Computed values

When Sc5SiSe4S [C2/m] is calculated with OFR2 (remark: doubtful: it includes the strain energy of another functional's geometry), the energy relative to the composition-weighted average of Sc5SiSe5 and Sc5SiS5 in their C2/m forms is 4.079 meV atom⁻¹.